{"formula": "tetragonal Ag2AlFe2Ga3Rh8", "sg": "I4/mmm", "xc": "DFT-HSE06", "remark": "doubtful: it includes the strain energy of another functional's geometry", "formation energy referenced to the P4/mmm phases of AgFeRh4Al2 and AgFeRh4Ga2 [meV atom⁻¹]": -5.455}